DFT results

Within WC, Mg2Pt (C2/c) is found to have a density of states within about 0.2 eV of the Fermi level of 0.287 states/eV per atom.
Within HSE06, IrCu (I4_1/amd) is found to have a density of states within about 0.2 eV of the Fermi level of 0.542 states/eV per atom and a mean Fermi velocity of 3.938 10⁵ m/s.
VPd2Ni2 (C2/m) was studied in HSE06, where its density of states within about 0.2 eV of the Fermi level equals 0.583 states/eV per atom, its shear modulus (Hill average) equals 49.58 GPa, its Young's modulus (Hill average) equals 137.2 GPa, its Poisson's ratio (Hill average) equals 0.384, its longitudinal speed of sound in a polycrystal equals 5.127 km/s and its transverse speed of sound in a polycrystal equals 2.228 km/s.
HfVW (P3m1) was studied in r2SCAN, where its density of states within about 0.2 eV of the Fermi level equals 1.043 states/eV per atom, its mean Fermi velocity equals 3.041 10⁵ m/s, its Drude plasma energy (mean over directions) equals 4.609 eV, its Drude plasma energy (in the basal plane) equals 3.948 eV, its Drude plasma energy (along c) equals 5.705 eV and its resistivity times mean free path, ρλ (mean over directions) equals 9.154 10⁻¹⁶ Ω m².
Within r2SCAN, Ni5Al (Cmmm) (uniaxially strained by -4.5% along [001]) is found to have a density of states within about 0.2 eV of the Fermi level of 0.777 states/eV per atom, a spin polarisation near the Fermi level of -51.90 %, a largest spin moment on one atom of 0.513 μB, an energy relative to the unstrained cell of 9.758 meV/atom and a uniaxial stress, positive in tension of -5.909 GPa.
Ti2Nb5 (R-3m) was studied in BEEF-vdW, where its density of states within about 0.2 eV of the Fermi level equals 1.597 states/eV per atom.
TiCo2Pt (P4/mmm) (-2.25% biaxial strain parallel to (001), zero out-of-plane strain) was studied in PBEsol+SOC, where its density of states within about 0.2 eV of the Fermi level equals 0.926 states/eV per atom, its largest spin moment on one atom equals 1.005 μB and its largest orbital moment on one atom, in size equals 0.059 μB.
MoCo5 (Cmmm) (lattice parameters set to MoPd5 values) was studied in PBEsol (remark: doubtful), where its density of states within about 0.2 eV of the Fermi level equals 1.734 states/eV per atom, its spin polarisation near the Fermi level equals -48.41 % and its largest spin moment on one atom equals 1.641 μB.
MnFeInGa (Pmmm) (biaxial ε∥ = -2%, (010) plane) was studied in PBEsol, where its density of states within about 0.2 eV of the Fermi level equals 0.681 states/eV per atom, its mean Fermi velocity equals 3.610 10⁵ m/s, its spin polarisation near the Fermi level equals -49.11 %, its largest spin moment on one atom equals 2.782 μB, its energy relative to the unstrained cell equals 8.546 meV/atom and its mean in-plane stress, positive in tension equals -5.296 GPa.
Within HSE06, Ba2Ag3P (Pmm2) is found to have a density of states within about 0.2 eV of the Fermi level of 0.369 states/eV per atom.
MoSbBi (I4/mmm) (+1.5% biaxial strain in the (001) plane, other dimensions held) was studied in r²SCAN+D3(BJ), where its density of states within about 0.2 eV of the Fermi level equals 0.513 states/eV per atom, its energy relative to the unstrained cell equals 5.366 meV/atom and its mean in-plane stress, positive in tension equals 2.366 GPa.
Nb8Ga (Fmmm) was studied in PBEsol, where its density of states within about 0.2 eV of the Fermi level equals 0.924 states/eV per atom, its shear modulus (Hill average) equals 52.41 GPa, its Young's modulus (Hill average) equals 143.3 GPa, its Poisson's ratio (Hill average) equals 0.367, its longitudinal speed of sound in a polycrystal equals 5.355 km/s and its transverse speed of sound in a polycrystal equals 2.456 km/s.
Au3Cu (I4/mmm) (biaxial ε∥ = +1.2%, (100) plane) was studied in PBEsol, where its density of states within about 0.2 eV of the Fermi level equals 0.269 states/eV per atom, its mean Fermi velocity equals 11.25 10⁵ m/s, its energy relative to the unstrained cell equals 0.214 meV/atom and its mean in-plane stress, positive in tension equals 0.327 GPa.
Pt2CuAl6 (P-3m1) was studied in HSE06, where its density of states within about 0.2 eV of the Fermi level equals 0.286 states/eV per atom.
B2 TiCo (Pm-3m) (biaxial ε∥ = +2%, (110) plane) was studied in HSE06 (remark: doubtful), where its density of states within about 0.2 eV of the Fermi level equals 0.304 states/eV per atom, its spin polarisation near the Fermi level equals 58.69 % and its largest spin moment on one atom equals 1.727 μB.
Within r2SCAN, ZnPtSn (F-43m) (lattice parameters set to MgPtSn values) is found to have a density of states within about 0.2 eV of the Fermi level of 0.387 states/eV per atom, a mean Fermi velocity of 10.83 10⁵ m/s, a Drude plasma energy (mean over directions) of 7.655 eV and a resistivity times mean free path, ρλ (mean over directions) of 9.370 10⁻¹⁶ Ω m².
Within GAM, V2Mo3 (R-3m) is found to have a density of states within about 0.2 eV of the Fermi level of 0.611 states/eV per atom.
ZnCo2Ga (Fm-3m) was studied in N12, where its density of states within about 0.2 eV of the Fermi level equals 0.521 states/eV per atom and its mean Fermi velocity equals 3.975 10⁵ m/s.
delta′-dititanium nitride (biaxial ε∥ = +1%, (001) plane) was studied in r2SCAN, where its density of states within about 0.2 eV of the Fermi level equals 0.441 states/eV per atom, its energy relative to the unstrained cell equals 3.657 meV/atom and its mean in-plane stress, positive in tension equals 4.490 GPa.
Within OFR2, ZrAsP (P4/nmm) is found to have a density of states within about 0.2 eV of the Fermi level of 0.363 states/eV per atom.
Within AM05, BaYAu2 (P4/mmm) (lattice parameters set to BaCaAu2 values) (remark: doubtful) is found to have a density of states within about 0.2 eV of the Fermi level of 0.727 states/eV per atom and a mean Fermi velocity of 4.933 10⁵ m/s.
Rh2Sb (Fm-3m) was studied in r2SCAN, where its density of states within about 0.2 eV of the Fermi level equals 0.400 states/eV per atom and its mean Fermi velocity equals 7.425 10⁵ m/s.
Within LDA, VCr3B2 (Fmm2) is found to have a density of states within about 0.2 eV of the Fermi level of 0.819 states/eV per atom.
Cu2SnSb (R-3m) (on the lattice of Au2SnSb) was studied in HSE06, where its density of states within about 0.2 eV of the Fermi level equals 0.425 states/eV per atom and its mean Fermi velocity equals 9.954 10⁵ m/s.